Calculated properties

## 3-layer stack of BN in Ab Ca Ab stacking, stacking listed bottom to top, anions in uppercase
optB86b-vdW results
remark: not checked against measurements
lattice constant (fixed at the lone layer's): 2.510 Å
interlayer binding energy (per interface): 24.99 meV/Å²
electrostatic potential step (vacuum above minus below): 0.0 mV
out-of-plane 2D polarization (positive upward): 0.000 pC/m